We ran r²SCAN+rVV10 on Ti2SeS2 in C2/m and found that its density ρ is 4.37 g/cc, its ΔE vs. competing phases is -6 meV atom⁻¹, its cohesive energy per atom is 5.32 eV atom⁻¹ and its total density of states (TDOS) at E_F is 0.35 per eV per atom.
When ZrReSi in P4/nmm is calculated with r2SCAN, the heat of formation is -0.6 eV atom⁻¹.